DFT results

At the HSE06 + one-dimensional multiphonon theory level, Mg on Ti's site in anatase TiO2 (space group I41/amd) (net spin 1 μB at charge +1 and 0 μB at charge 0) (remark: the same atoms are lower as another defect; the host also self-traps holes; from an extrapolated curve; such values missed their lab check badly, and real capture can be far faster) shows a direct multiphonon capture cross-section at 300 K (hole capture at charge 0) of 3.4e-15 cm², a direct multiphonon capture cross-section at 150 K (hole capture at charge 0) of 3.9e-15 cm², a direct multiphonon capture cross-section at 450 K (hole capture at charge 0) of 3.3e-15 cm², a direct multiphonon capture coefficient at 300 K (hole capture at charge 0) of 3.3e-08 cm³/s and an activation energy of the capture cross-section near 300 K (hole capture at charge 0) of 0.00 eV.
At the HSE06 hybrid DFT level, La on Hf's site in HfO2 (space group Pca21) (charge 0, spin 1/2, about C1 symmetry, nucleus: O with 3 Hf at 2.11 to 2.24 Å and 1 La at 2.43 Å, 4.66 Å from the atom with the most spin) (remark: a lower, rearranged state exists; the electron may be partly the host's own) shows a principal ¹⁷O hyperfine value (smallest in size) of -0.79 MHz, a principal ¹⁷O hyperfine value (middle in size) of -0.80 MHz, a principal ¹⁷O hyperfine value (largest in size) of -9.72 MHz and a core-polarization part of the isotropic ¹⁷O hyperfine coupling of 2.50 MHz.